DFT results

r2SCAN gives the (100) surface of Sc3SnO in P4/mbm, tetragonal (thickness t = 12.3 Å) a mean nearest-neighbor separation of 2.330 Å, a geometric slab thickness excluding atomic radii of 11.65 Å and a shortest nearest-neighbor distance of 2.011 Å.
r2SCAN predicts that the (110) surface of CrB-type HfAl in Cmcm, orthorhombic (thickness t = 9.3 Å) has a mean nearest-neighbor separation of 2.718 Å, a geometric slab thickness excluding atomic radii of 7.806 Å and a shortest nearest-neighbor distance of 2.605 Å.
r2SCAN predicts that the (110) surface of PtPd4Cu4 in I4/mmm, tetragonal (thickness t = 11.4 Å) has a mean nearest-neighbor separation of 2.616 Å, a geometric slab thickness excluding atomic radii of 9.470 Å and a shortest nearest-neighbor distance of 2.570 Å.
r2SCAN predicts that the (110) surface of TaWSi4 in P4/mmm, tetragonal (thickness t = 11.4 Å) has a mean nearest-neighbor separation of 2.577 Å, a geometric slab thickness excluding atomic radii of 9.255 Å and a shortest nearest-neighbor distance of 2.486 Å.
r2SCAN gives the (100) surface of La2SnSe5 in Pbam, orthorhombic (thickness t = 8.1 Å) a mean nearest-neighbor separation of 2.812 Å, a geometric slab thickness excluding atomic radii of 7.151 Å and a shortest nearest-neighbor distance of 2.603 Å.
r2SCAN gives the (110) surface of FeRhPdZn in F-43m (8.4 Å film) a mean nearest-neighbor separation of 2.551 Å, a geometric slab thickness excluding atomic radii of 6.659 Å and a shortest nearest-neighbor distance of 2.495 Å.
r2SCAN predicts that the (100) surface of ordered PbSnS1.5Te0.5 in P-1, triclinic (thickness t = 6.9 Å) (remark: doubtful: the cells may differ in a second way, such as a distortion that only some of them made, so their differences needn't come from the stated change) has a mean nearest-neighbor separation of 2.731 Å.
r2SCAN predicts that the (10-11) surface of AlB2-type HfB2 in P6/mmm (10.6 Å film) has a mean nearest-neighbor separation of 2.007 Å, a geometric slab thickness excluding atomic radii of 9.063 Å and a shortest nearest-neighbor distance of 1.766 Å.
PBEsol predicts that a (100)-oriented slab of SrRhZn (~9 Å thick, indexed on the ordered crystal's axes, outermost Rh replaced by Ru) has a mean nearest-neighbor separation of 2.688 Å, a vertical height h between the lowest and highest atoms of 8.472 Å and a nearest-neighbour separation between a substitutional atom and the host film of 2.461 Å.
r2SCAN predicts that the (11-20) surface of Hg2ZnSe3 in P3m1 (6.3 Å film) has a mean nearest-neighbor separation of 2.515 Å, a geometric slab thickness excluding atomic radii of 4.767 Å and a shortest nearest-neighbor distance of 2.393 Å.
r2SCAN predicts that the (100) surface of K2TiF5 in Immm, orthorhombic (thickness t = 6.0 Å) has a mean nearest-neighbor separation of 2.104 Å, a geometric slab thickness excluding atomic radii of 4.112 Å and a shortest nearest-neighbor distance of 1.901 Å.
PBEsol predicts that the (11-20) surface of CdHgS2 in P3m1 (8.3 Å film) has a mean nearest-neighbor separation of 2.465 Å, a geometric slab thickness excluding atomic radii of 6.620 Å and a shortest nearest-neighbor distance of 2.402 Å.
r2SCAN gives the (110) surface of PtCuAl in F-43m (8.2 Å film) a mean nearest-neighbor separation of 2.461 Å, a geometric slab thickness excluding atomic radii of 6.176 Å and a shortest nearest-neighbor distance of 2.441 Å.
HSE06 gives the (100) surface of tetragonal double perovskite Sr2ZnWO6 (thickness t = 5.5 Å) a mean nearest-neighbor separation of 1.935 Å, a geometric slab thickness excluding atomic radii of 5.122 Å and a shortest nearest-neighbor distance of 1.765 Å.
r2SCAN predicts that the (100) surface of Au3InSb2 in I4/mmm, tetragonal (thickness t = 4.0 Å) has a mean nearest-neighbor separation of 2.672 Å, a geometric slab thickness excluding atomic radii of 3.917 Å and a shortest nearest-neighbor distance of 2.652 Å.
r2SCAN predicts that the (100) surface of ordered HfTa0.5Nb0.5Ge in Immm, orthorhombic (thickness t = 7.6 Å) has a mean nearest-neighbor separation of 2.733 Å, a geometric slab thickness excluding atomic radii of 6.129 Å and a shortest nearest-neighbor distance of 2.711 Å.
r2SCAN predicts that the (11-20) surface of Co2AuCuSn4 in P-3m1, trigonal (thickness t = 10.1 Å) has a mean nearest-neighbor separation of 2.551 Å, a geometric slab thickness excluding atomic radii of 8.165 Å and a shortest nearest-neighbor distance of 2.489 Å.
PBEsol predicts that a (001)-oriented slab of Ca3Mg2In2 (~10 Å thick, indexed on the ordered crystal's axes, outermost Ca replaced by Li) has a mean nearest-neighbor separation of 3.016 Å, a vertical height h between the lowest and highest atoms of 7.739 Å and a nearest-neighbour separation between a substitutional atom and the host film of 3.010 Å.
PBEsol gives a (010)-oriented slab of Pt5In (~8 Å thick ({110} of the parent cubic lattice), outermost Pt replaced by Rh) a mean nearest-neighbor separation of 2.643 Å, a vertical height h between the lowest and highest atoms of 6.707 Å and a nearest-neighbour separation between a substitutional atom and the host film of 2.627 Å.
rev-vdW-DF2 predicts that a sheet of Na2PtI6 in R-3 (1 layer) has a mean nearest-neighbor separation of 2.813 Å, a vertical height h between the lowest and highest atoms of 3.222 Å and a unit cell dimension a of 7.573 Å.
r2SCAN predicts that the (010) surface of Ba2In2Bi2P in C2/m, monoclinic (thickness t = 4.3 Å) has a mean nearest-neighbor separation of 2.790 Å, a geometric slab thickness excluding atomic radii of 2.366 Å and a shortest nearest-neighbor distance of 2.534 Å.
PBEsol gives the (110) surface of BaScAuS3 in Cmcm, orthorhombic (thickness t = 7.6 Å) a mean nearest-neighbor separation of 2.510 Å, a geometric slab thickness excluding atomic radii of 7.011 Å and a shortest nearest-neighbor distance of 2.298 Å.
PBEsol predicts that the (010) surface of beta-B2O3 in Cmc21, orthorhombic (thickness t = 6.9 Å) has a mean nearest-neighbor separation of 1.396 Å, a geometric slab thickness excluding atomic radii of 5.629 Å and a shortest nearest-neighbor distance of 1.337 Å.
r2SCAN predicts that the (010) surface of In2SnMoO8 in Cmmm, orthorhombic (thickness t = 10.4 Å) has a mean nearest-neighbor separation of 1.971 Å, a geometric slab thickness excluding atomic radii of 9.449 Å and a shortest nearest-neighbor distance of 1.774 Å.
r2SCAN gives the (11-20) surface of Mg2InN in R-3m, rhombohedral (thickness t = 9.6 Å) a mean nearest-neighbor separation of 2.324 Å, a geometric slab thickness excluding atomic radii of 7.816 Å and a shortest nearest-neighbor distance of 1.981 Å.
r2SCAN predicts that the (11-20) surface of InB2P2As in P3m1, trigonal (thickness t = 7.0 Å) has a mean nearest-neighbor separation of 2.045 Å, a geometric slab thickness excluding atomic radii of 6.638 Å and a shortest nearest-neighbor distance of 1.912 Å.
r2SCAN gives the (010) surface of HfTiSi in Pnma, orthorhombic (thickness t = 3.6 Å) a mean nearest-neighbor separation of 2.576 Å, a geometric slab thickness excluding atomic radii of 2.022 Å and a shortest nearest-neighbor distance of 2.551 Å.
r2SCAN gives the (100) surface of AuSn4Sb2 in C2/m, monoclinic (thickness t = 11.9 Å) a mean nearest-neighbor separation of 2.776 Å, a geometric slab thickness excluding atomic radii of 10.35 Å and a shortest nearest-neighbor distance of 2.728 Å.
r2SCAN predicts that the (100) surface of NbWMo2 in Immm, orthorhombic (thickness t = 6.3 Å) has a mean nearest-neighbor separation of 2.562 Å, a geometric slab thickness excluding atomic radii of 4.858 Å and a shortest nearest-neighbor distance of 2.453 Å.
r2SCAN gives the (10-10) surface of Os2B3 in P63/mmc (10.1 Å film) a mean nearest-neighbor separation of 2.025 Å, a geometric slab thickness excluding atomic radii of 8.307 Å and a shortest nearest-neighbor distance of 1.769 Å.
HSE06 predicts that the (001) surface of Ca3TaN3 in Cmcm, orthorhombic (thickness t = 10.2 Å) has a mean nearest-neighbor separation of 2.150 Å, a geometric slab thickness excluding atomic radii of 7.724 Å and a shortest nearest-neighbor distance of 1.927 Å.
r2SCAN predicts that the (10-10) surface of KYTe2 in R-3m, rhombohedral (thickness t = 7.7 Å) has a mean nearest-neighbor separation of 3.066 Å, a geometric slab thickness excluding atomic radii of 8.997 Å and a shortest nearest-neighbor distance of 2.783 Å.